Computed values

With r²SCAN+rVV10, we obtain for Mo on the Cd site (Mo$_\text{Cd}$) in wurtzite cadmium sulfide [P6$_{3}$mc] a d$_{NN}$(Mo–S) at q = +2 of 2.32 Å, a Mo dopant offset from the lattice site at q = +2 of 0.02 Å, a d$_{NN}$(Mo–S) at q = +1 of 2.38 Å and a Mo dopant offset from the lattice site at q = +1 of 0.13 Å.